Simulation summary

Compound; Space group; Functional; E_form [eV atom⁻¹]
Pd2RuV; P4/mmm; r2SCAN meta-GGA; -0.13